Computed values

According to PET-OMat-S (machine-learned potential), a (100) slab of Zn5S3SeTe in Imm2 (5.9 Å film) has a surface energy of 0.34 J/m².
According to PBE, a (110) slab of AlInCu in F-43m (4.3 Å film) has a surface energy of 0.80 J/m².
According to PET-OMat-S (machine-learned potential), a (010) slab of KSb2 in C2/m (8.4 Å film) has a surface energy of 0.27 J/m².
At the MACE-MPA-0 (machine-learned potential) level, a (001) slab of NiCo2Si6 in Immm (5.6 Å film) shows a surface energy of 1.50 J/m².
According to r2SCAN, a (11-20) slab of InCdScO4 in R3m (3.4 Å film) has a surface energy of 0.97 J/m².
According to PBE, the (110) surface of GeNiSi in F-43m (7.8 Å film) has a surface energy of 0.87 J/m².
According to LDA, a (001) slab of CuS in Cmcm (5.3 Å film) has a surface energy of 0.50 J/m².
At the PET-OMAD-S (machine-learned potential) level, the (111) surface of Rh in Fm-3m (6.5 Å film) shows a surface energy of 2.13 J/m².
At the PET-MAD-S 1.6 (machine-learned potential) level, a (110) slab of Al2Hf6CN in C2/m (9.5 Å film) shows a surface energy of 2.33 J/m².
At the LDA level, a (110) slab of CuAu-type InMg (9.1 Å film) (remark: doubtful: it includes the strain energy of another functional's geometry) shows a surface energy of 0.70 J/m².
According to r2SCAN, a (110) slab of ScYN2 in P4/mmm (11.7 Å film) (remark: doubtful: it includes the strain energy of another functional's geometry) has a surface energy of 1.04 J/m².
According to PET-MAD-S 1.6 (machine-learned potential), the (110) surface of L10 PdAu in P4/mmm (8.0 Å film) has a surface energy of 1.36 J/m².
According to RPBE+D3, a (100) slab of AlNaSi in P4/nmm (4.1 Å film) (remark: doubtful: it includes the strain energy of another functional's geometry) has a surface energy of 0.82 J/m².
At the PBEsol level, a (100) slab of FeAs2 in Pnnm (15.8 Å film) (remark: doubtful) shows a surface energy of 2.38 J/m².
At the PET-OMat-S (machine-learned potential) level, the (11-20) surface of Pb4CdSTe4 in R3m (8.8 Å film) shows a surface energy of 0.13 J/m².
According to vdW-DF-cx, a (001) slab of Ta2TiN3 in I4/mmm (13.0 Å film) (remark: doubtful: it includes the strain energy of another functional's geometry) has a surface energy of 1.55 J/m².